When Ir2Co3 in I4/mmm is calculated with PET-OMat-S (machine-learned potential), the c44 is 177.3 GPa, the max. Γ phonon freq. (computed cell) is 237.6 cm-1, the Poisson's ratio (Voigt–Reuss–Hill average) is 0.231, the aggregate compressional wave velocity V_P is 4.925 km s⁻¹, the S-wave velocity of the polycrystalline material is 2.911 km s⁻¹ and the Debye temperature Θ_D from the average sound velocity is 415.4 K.
We ran MACE-MPA-0 (machine-learned potential) on AlBGa2P3Sb in P3m1, no. 156 (superlattice, 1/1 stacking) and found that its c44 is 27.63 GPa, its max. Γ phonon freq. (computed cell) is 437.1 cm-1, its Poisson's ratio (Voigt–Reuss–Hill average) is 0.335, its empirical-model Hv is 4.242 GPa, its aggregate compressional wave velocity V_P is 5.317 km s⁻¹ and its S-wave velocity of the polycrystalline material is 2.647 km s⁻¹.
When Bi2CuIn4NiPd2 in P3m1, no. 156 (superlattice, 1/1 stacking) is calculated with MACE-MPA-0 (machine-learned potential), the c44 is 18.66 GPa, the Poisson's ratio (Voigt–Reuss–Hill average) is 0.381, the aggregate compressional wave velocity V_P is 3.150 km s⁻¹, the S-wave velocity of the polycrystalline material is 1.381 km s⁻¹ and the Debye temperature Θ_D from the average sound velocity is 166.9 K.
When CoFe2Ni4Pd in P4/mmm, no. 123 (superlattice, 1/1 stacking) is calculated with EAM (force field), the c44 is 96.38 GPa, the Poisson's ratio (Voigt–Reuss–Hill average) is 0.332, the aggregate compressional wave velocity V_P is 5.012 km s⁻¹, the S-wave velocity of the polycrystalline material is 2.512 km s⁻¹ and the Debye temperature Θ_D from the average sound velocity is 369.4 K.
We ran PET-OMat-S (machine-learned potential) on HfZrAg2Sn4 in P4mm and found that its c44 is 47.45 GPa, its max. Γ phonon freq. (computed cell) is 171.3 cm-1, its Poisson's ratio (Voigt–Reuss–Hill average) is 0.304, its aggregate compressional wave velocity V_P is 3.859 km s⁻¹, its S-wave velocity of the polycrystalline material is 2.047 km s⁻¹ and its Debye temperature Θ_D from the average sound velocity is 243.9 K.
We ran SevenNet-l3i5 (machine-learned potential) on ZrMnZn3Hg in R3m and found that its c44 is 31.14 GPa, its max. Γ phonon freq. (computed cell) is 280.6 cm-1, its Poisson's ratio (Voigt–Reuss–Hill average) is 0.340, its aggregate compressional wave velocity V_P is 3.863 km s⁻¹, its S-wave velocity of the polycrystalline material is 1.901 km s⁻¹ and its Debye temperature Θ_D from the average sound velocity is 245.6 K.
We ran rVV10 on AcClHI in R3m, no. 160 and found that its c44 is 9.24 GPa and its Poisson's ratio (Voigt–Reuss–Hill average) is 0.258.
When InAs (F-43m) is measured, the Poisson's ratio is 0.3, the longitudinal speed of sound is 4.2 km/s and the transverse speed of sound is 2.35 km/s. When InAs (sphalerite, F-43m) is measured, the Vickers hardness is 3.3 GPa and the Debye temperature is 249 K. When wurtzite indium arsenide in P6_3mc, no. 186 is calculated with LDA, the c44 is 22.67 GPa, the Poisson's ratio (Voigt–Reuss–Hill average) is 0.303, the empirical-model Hv is 4.168 GPa, the aggregate compressional wave velocity V_P is 4.108 km s⁻¹, the S-wave velocity of the polycrystalline material is 2.184 km s⁻¹ and the Debye temperature Θ_D from the average sound velocity is 241.5 K.
When CrRh3Zn2 in P4/mmm, no. 123 is calculated with MACE-MPA-0 (machine-learned potential), the c44 is 101.3 GPa, the Poisson's ratio (Voigt–Reuss–Hill average) is 0.344, the aggregate compressional wave velocity V_P is 4.998 km s⁻¹, the S-wave velocity of the polycrystalline material is 2.440 km s⁻¹ and the Debye temperature Θ_D from the average sound velocity is 340.4 K.
We ran SevenNet-l3i5 (machine-learned potential) on CuCo2Sn in P4/mmm and found that its c44 is 88.32 GPa, its max. Γ phonon freq. (computed cell) is 255.9 cm-1, its Poisson's ratio (Voigt–Reuss–Hill average) is 0.334, its aggregate compressional wave velocity V_P is 4.987 km s⁻¹, its S-wave velocity of the polycrystalline material is 2.487 km s⁻¹ and its Debye temperature Θ_D from the average sound velocity is 350.0 K.
When NaLiPbGeBr6 in R3 is calculated with PET-OMat-S (machine-learned potential), the c44 is 4.68 GPa, the max. Γ phonon freq. (computed cell) is 227.8 cm-1, the Poisson's ratio (Voigt–Reuss–Hill average) is 0.221, the aggregate compressional wave velocity V_P is 1.709 km s⁻¹, the S-wave velocity of the polycrystalline material is 1.024 km s⁻¹ and the Debye temperature Θ_D from the average sound velocity is 105.6 K.
When AsGa4P2Sb in I-4, no. 82 is calculated with GFN1-xTB (tight binding), the c44 is 40.08 GPa, the max. Γ phonon freq. (computed cell) is 310.8 cm-1, the Poisson's ratio (Voigt–Reuss–Hill average) is 0.288, the empirical-model Hv is 4.699 GPa, the aggregate compressional wave velocity V_P is 4.770 km s⁻¹ and the S-wave velocity of the polycrystalline material is 2.601 km s⁻¹.
When BiCdHSr in P4/nmm, no. 129 is calculated with PET-OMAD-S (machine-learned potential), the c44 is 20.07 GPa, the max. Γ phonon freq. (computed cell) is 728.3 cm-1, the Poisson's ratio (Voigt–Reuss–Hill average) is 0.284, the aggregate compressional wave velocity V_P is 2.879 km s⁻¹, the S-wave velocity of the polycrystalline material is 1.582 km s⁻¹ and the Debye temperature Θ_D from the average sound velocity is 184.7 K.
When NiIn2 in I4/mcm is calculated with SevenNet-0 (machine-learned potential), the c44 is 13.92 GPa, the max. Γ phonon freq. (computed cell) is 182.8 cm-1, the Poisson's ratio (Voigt–Reuss–Hill average) is 0.401, the aggregate compressional wave velocity V_P is 3.563 km s⁻¹, the S-wave velocity of the polycrystalline material is 1.448 km s⁻¹ and the Debye temperature Θ_D from the average sound velocity is 181.2 K.
When ZnCdC2N4 in R-3m (1 + 1 superlattice) is calculated with PET-MAD-S 1.6 (machine-learned potential), the c44 is 22.90 GPa, the Poisson's ratio (Voigt–Reuss–Hill average) is 0.372, the aggregate compressional wave velocity V_P is 5.704 km s⁻¹, the S-wave velocity of the polycrystalline material is 2.574 km s⁻¹ and the Debye temperature Θ_D from the average sound velocity is 379.5 K.
We ran MACE-MPA-0 (machine-learned potential) on Ag2CaSb2Sr3 in P-4m2, no. 115 and found that its c44 is 13.97 GPa, its max. Γ phonon freq. (computed cell) is 138.1 cm-1, its Poisson's ratio (Voigt–Reuss–Hill average) is 0.272, its aggregate compressional wave velocity V_P is 3.144 km s⁻¹, its S-wave velocity of the polycrystalline material is 1.760 km s⁻¹ and its Debye temperature Θ_D from the average sound velocity is 186.2 K.
When AgInSTe in R3m is calculated with MACE-MPA-0 (machine-learned potential), the c44 is 9.62 GPa, the max. Γ phonon freq. (computed cell) is 187.7 cm-1, the Poisson's ratio (Voigt–Reuss–Hill average) is 0.415, the aggregate compressional wave velocity V_P is 3.183 km s⁻¹, the S-wave velocity of the polycrystalline material is 1.212 km s⁻¹ and the Debye temperature Θ_D from the average sound velocity is 131.2 K.
We ran MACE-MPA-0 (machine-learned potential) on BCRu2Y4Zn2 in P4/mmm, no. 123 (superlattice, 1/1 stacking) and found that its c44 is 21.76 GPa, its Poisson's ratio (Voigt–Reuss–Hill average) is 0.316, its aggregate compressional wave velocity V_P is 4.859 km s⁻¹, its S-wave velocity of the polycrystalline material is 2.518 km s⁻¹ and its Debye temperature Θ_D from the average sound velocity is 309.7 K.
When AlNbRu2 in P4/mmm, no. 123 is calculated with PET-OMat-S (machine-learned potential), the c44 is 113.2 GPa, the Poisson's ratio (Voigt–Reuss–Hill average) is 0.288, the aggregate compressional wave velocity V_P is 6.383 km s⁻¹, the S-wave velocity of the polycrystalline material is 3.482 km s⁻¹ and the Debye temperature Θ_D from the average sound velocity is 470.1 K.
We ran SevenNet-l3i5 (machine-learned potential) on GeSiTa2Ti2 in P4mm, no. 99 and found that its c44 is 89.31 GPa and its Poisson's ratio (Voigt–Reuss–Hill average) is 0.346.
We ran r2SCAN on As2CdFr2Zn in P-6m2, no. 187 (superlattice, 2/2 stacking) and found that its c44 is 11.63 GPa, its Poisson's ratio (Voigt–Reuss–Hill average) is 0.258, its aggregate compressional wave velocity V_P is 2.885 km s⁻¹, its S-wave velocity of the polycrystalline material is 1.647 km s⁻¹ and its Debye temperature Θ_D from the average sound velocity is 167.7 K.
When AsHf2 in I4/mmm, no. 139 is calculated with PET-OMAD-S (machine-learned potential), the c44 is 29.28 GPa, the max. Γ phonon freq. (computed cell) is 222.4 cm-1, the Poisson's ratio (Voigt–Reuss–Hill average) is 0.351, the aggregate compressional wave velocity V_P is 3.809 km s⁻¹, the S-wave velocity of the polycrystalline material is 1.826 km s⁻¹ and the Debye temperature Θ_D from the average sound velocity is 230.3 K.
When MnCoNi2 in P4/mmm is calculated with PET-OMat-S (machine-learned potential), the c44 is 127.3 GPa and the Poisson's ratio (Voigt–Reuss–Hill average) is 0.273.
Experimentally, GaP (F-43m) has a Poisson's ratio of 0.305 (298 K), a longitudinal speed of sound of 6.33 km/s and a transverse speed of sound of 3.75 km/s. Experimentally, GaP (sphalerite, F-43m) has a Vickers hardness of 940 kgf/mm² (50 g load, square pyramid). Experimentally, GaP (zincblende, F-43m) has a Debye temperature of 450 K. When wurtzite gallium phosphide is calculated with PBEsol, the c44 is 42.65 GPa, the Poisson's ratio (Voigt–Reuss–Hill average) is 0.243, the empirical-model Hv is 7.940 GPa, the aggregate compressional wave velocity V_P is 6.093 km s⁻¹, the S-wave velocity of the polycrystalline material is 3.552 km s⁻¹ and the Debye temperature Θ_D from the average sound velocity is 431.7 K.
When Ge2Nb2Ru3 in R3m, no. 160 is calculated with PET-OMat-S (machine-learned potential), the c44 is 70.83 GPa, the max. Γ phonon freq. (computed cell) is 247.2 cm-1, the Poisson's ratio (Voigt–Reuss–Hill average) is 0.332, the aggregate compressional wave velocity V_P is 5.751 km s⁻¹, the S-wave velocity of the polycrystalline material is 2.886 km s⁻¹ and the Debye temperature Θ_D from the average sound velocity is 380.6 K.
We ran MACE-MPA-0 (machine-learned potential) on Ca4CdPb2 in R-3m, no. 166 and found that its c44 is 18.13 GPa, its max. Γ phonon freq. (computed cell) is 155.2 cm-1, its Poisson's ratio (Voigt–Reuss–Hill average) is 0.225, its aggregate compressional wave velocity V_P is 3.257 km s⁻¹, its S-wave velocity of the polycrystalline material is 1.940 km s⁻¹ and its Debye temperature Θ_D from the average sound velocity is 200.4 K.
When Pb2PtYb in P4/mmm, no. 123 is calculated with MACE-MPA-0 (machine-learned potential), the c44 is 13.88 GPa, the max. Γ phonon freq. (computed cell) is 107.1 cm-1, the Poisson's ratio (Voigt–Reuss–Hill average) is 0.380, the aggregate compressional wave velocity V_P is 2.369 km s⁻¹, the S-wave velocity of the polycrystalline material is 1.044 km s⁻¹ and the Debye temperature Θ_D from the average sound velocity is 120.8 K.
We ran MACE-MPA-0+D3(BJ) (machine-learned potential) on Hg3SSeTe2Zn in P3m1, no. 156 (superlattice, 1/1 stacking) and found that its c44 is 9.50 GPa, its max. Γ phonon freq. (computed cell) is 241.1 cm-1, its Poisson's ratio (Voigt–Reuss–Hill average) is 0.378, its aggregate compressional wave velocity V_P is 2.939 km s⁻¹, its S-wave velocity of the polycrystalline material is 1.300 km s⁻¹ and its Debye temperature Θ_D from the average sound velocity is 140.8 K.
We ran MACE-MPA-0+D3(BJ) (machine-learned potential) on BCuHg2S4 in I-4, no. 82 and found that its c44 is 34.63 GPa, its Poisson's ratio (Voigt–Reuss–Hill average) is 0.376, its aggregate compressional wave velocity V_P is 4.076 km s⁻¹, its S-wave velocity of the polycrystalline material is 1.817 km s⁻¹ and its Debye temperature Θ_D from the average sound velocity is 229.2 K.
We ran SevenNet-l3i5 (machine-learned potential) on Ga4NdSb2Y in P4/mmm, no. 123 (superlattice, 1/1 stacking) and found that its c44 is 17.56 GPa, its Poisson's ratio (Voigt–Reuss–Hill average) is 0.381, its aggregate compressional wave velocity V_P is 3.325 km s⁻¹, its S-wave velocity of the polycrystalline material is 1.458 km s⁻¹ and its Debye temperature Θ_D from the average sound velocity is 171.7 K.
When BiCaHZn in P3m1, no. 156 is calculated with PET-OMAD-S+D3(BJ) (machine-learned potential), the c44 is 32.89 GPa, the max. Γ phonon freq. (computed cell) is 1358 cm-1, the Poisson's ratio (Voigt–Reuss–Hill average) is 0.273, the aggregate compressional wave velocity V_P is 3.528 km s⁻¹, the S-wave velocity of the polycrystalline material is 1.970 km s⁻¹ and the Debye temperature Θ_D from the average sound velocity is 245.1 K.
When CdAs2 in I4122 is calculated with PET-MAD-S 1.6+D3(BJ) (machine-learned potential), the c44 is 29.73 GPa and the Poisson's ratio (Voigt–Reuss–Hill average) is 0.295.